A freestanding 0.72 nm (0001) film of tantalum mononitride (P-6m2) (5 atomic layers, both faces Ta-terminated, with 6.7 H atoms/nm² adsorbed in an ordered layer on the top face, in a competing nonmagnetic state) was studied in r2SCAN (remark: functionals differ widely on its moments; not relaxed again in its lowest spin state; the magnetic state may be spurious), where its ΔE per 11-atom cell with respect to the magnetic configuration with moments of up to 0.17 μB totalling 0.35 μB equals 0.006 eV.